Calculated properties

[r2SCAN+rVV10] orthorhombic (Pca2_1) Hf₀.₅Zr₀.₅O₂(001) ferroelectric capacitor with N-terminated TiN(111) electrodes at zero bias, 6 cation planes thick, ordered alloy, rock-salt TiN strained to fit the film, abrupt single-domain model, polarization counted from cubic fluorite, at the interface that the polarization points toward (remark: not checked against measurements; an electrode reconstructed; the film reconstructed here): 2D density of Zr(film)···N(electrode) close contacts = 7.6 per nm², d_min(Zr_film–N_electrode) = 2.28 Å, mean contact distance d(Zr_film–N_electrode) = 2.56 Å, 2D density of Zr(film)···Ti(electrode) close contacts = 11.4 per nm², d_min(Zr_film–Ti_electrode) = 3.13 Å, mean contact distance d(Zr_film–Ti_electrode) = 3.49 Å